DFT results

PBEsol+DMFT run on Ni₄Ti (#166) finished: largest lasting moment of a d shell in the paramagnet = 0.320 μB, largest instantaneous moment of a d shell = 1.650 μB, mass enhancement of the quasiparticles = 2.099
MS2 run on CdPb₃SSe₃ (#44), Imm2 order with 50% unlike pairs finished: calculated band gap = 0.41 eV
HSE run on PdTi (Pm-3m), at 16 GPa finished: calculated band gap = 0.00 eV
r²SCAN run on Al₂N₂TaTi₃ (#164) finished: density of states within about 0.4 eV of the Fermi level = 0.369 states/eV per atom
HSE run on CaGe₂Ni (#63) finished: volume = 18.2 Å³/atom
r²SCAN run on CoSi (C2/m) finished: elastic Debye temperature = 636.2 K; vs measured: CoSi (B20, P213): Debye temperature = 625 K (from elastic constants)
SevenNet-l3i5 (machine-learned potential) run on CuPt₅ (#189) finished: elastic constant C44 = 36.36 GPa, Poisson's ratio (Hill average) = 0.388, longitudinal speed of sound in a polycrystal = 3.792 km/s, transverse speed of sound in a polycrystal = 1.619 km/s, elastic Debye temperature = 219.9 K
r2SCAN+D3(BJ) run on ClHSSn (#160) finished: density = 4.384 g/cm³, mean distance to the nearest neighbour = 2.344 Å, lattice constant a = 3.543 Å, lattice constant c = 19.57 Å, mean distance from the Sn site to its 3 nearest neighbours = 2.076 Å